First-principles data

A free-standing (010) slab, 2.43 nm thick, of HfSi2 [#63] (16 atomic layers, both faces Si-terminated and cut 2.10 Å above the next Hf layer, 300 K, current along [001]) was studied in PBEsol on rescaled r2SCAN geometries (remark: not checked against measurements), where its ballistic conductance per unit width at E − EF = -0.2 eV equals 16.5 G₀/nm, its ballistic conductance per unit width at E − EF = -0.1 eV equals 15.7 G₀/nm, its ballistic conductance per unit width at E − EF = +0.1 eV equals 12.9 G₀/nm and its ballistic conductance per unit width at E − EF = +0.2 eV equals 13.5 G₀/nm. Within DFT-HSE06, Fe_Ga-Hf_Ga in beta-Ga2O3 (charge +1, spin 5/2, on the Ga site with 6 O at a mean 2.00 Å and the Ga site with 6 O at a mean 2.00 Å, about C1 symmetry, nucleus: O with 2 Ga at 1.84 to 1.95 Å and 1 Fe at 1.92 Å, 1.92 Å from the atom with the most spin) is found to have a ¹⁷O Fermi contact term of -14.0 MHz, a ¹⁷O dipolar hyperfine coupling T (A∥ = a_iso + 2T) of -2.65 MHz, a ¹⁷O quadrupole coupling constant of 4.18 MHz, a quadrupole asymmetry parameter of 0.76, a ∫(ρ↑ − ρ↓) dV over the atom's Voronoi cell of 0.158 electrons and a s contribution to the site's PAW-sphere spin magnetisation of 0.009 electrons. a Si adatom on Os(0001) was studied in DFT-PBEsol (remark: the same calculation in r2SCAN+rVV10 missed its lab check on barriers), where its lowest hopping diffusion barrier equals 0.396 eV. the reactant complex of the gas-phase protolysis MoO2(acac)2 + CH3CH(CH3)OH → MoO2(CH3CH(CH3)O)(acac) + Hacac (singlet; Hacac: acetylacetone (enol), acac: acetylacetonate) was studied in PW6B95-D3(BJ)//ωB97X-D3(BJ) (remark: not checked against measurements), where its relative enthalpy ΔH at 298 K (isolated reactants taken as zero) equals -37.5 kJ mol⁻¹.